PBEsol ΔSCF on r2SCAN+rVV10 geometries run on fluorinated monoclinic HfO2(-111), with 18.3 F per nm², surface F atom (bonded to Hf; 0.5 Å below the adsorbate-free surface's top heavy atom) beside intact adsorbed HNMe2, coverage 0.76 per nm² (remark: its lab check passed, but had no case like this; the surface is metastable, as it has a lower form; a bond of the surface opens) finished: core-level F 1s binding energy (from the vacuum level of the adsorbate-free surface, calibrated to one measured line) = 691.06 eV